Calculated properties

ordered Cd₀.₅Zn₀.₅O (space group R3m), biaxially strained by -1% in the (0001) plane / PBE+D3(BJ) / calculated energy gap: 0.00 eV
ZrSi2C3 (space group P3m1) / DFT-LDA (remark: doubtful: the gap is so narrow that the bands may be crossed or inverted) / calculated energy gap: 0.02 eV